orthorhombic Sc2Ge3 in Immm by r²SCAN => atomic volume 18.9 Å^3/atom
stannite Cu2CdGeSe4 by r2SCAN+rVV10 => atomic volume 22.8 Å^3/atom